* monoclinic Ra3TiNb2O9 (C2/m): r2SCAN+U states at Fermi level with spin-orbit coupling 0.23 per eV per atom